With r2SCAN+U, we obtain for GaCrO3 (C2/m) a total magnetic moment per atom of 0.0 μB/atom.
Calculations on Ba5CuC2O2 (Pm) with r2SCAN+rVV10 (remark: the magnetic order is undecided) yield a total magnetic moment per atom of 0.0 μB/atom.
With r2SCAN+U, we obtain for MnV2O5 (C2/c) a total magnetic moment per atom of 0.0 μB/atom.
Calculations on Pb2TiO6 (Pbcn) with r2SCAN+rVV10 yield a total magnetic moment per atom of 0.0 μB/atom.
With r2SCAN, we obtain for Mn2Fe5GaN8 (I4/mmm) a total magnetic moment per atom of 0.2 μB/atom.
With r2SCAN, we obtain for MgSc2GaTiN5 (P3m1) a total magnetic moment per atom of 0.0 μB/atom.
With r2SCAN, we obtain for Ti2GaSi (P2_1/c) a total magnetic moment per atom of 0.0 μB/atom.
Calculations on LaRh (P63/mmc) with r2SCAN yield a total magnetic moment per atom of 0.0 μB/atom.
With r2SCAN+rVV10, we obtain for ZnSeF6 (R-3) a total magnetic moment per atom of 0.0 μB/atom.
With r2SCAN+U+rVV10, we obtain for CrNbO5 (P2_1/c) (remark: the magnetic order is undecided) a total magnetic moment per atom of 0.1 μB/atom.
Calculations on Mg2Sc2O5 (P-1) with r2SCAN yield a total magnetic moment per atom of 0.0 μB/atom.
With r2SCAN, we obtain for In6B (P6_3/mmc) a total magnetic moment per atom of 0.0 μB/atom.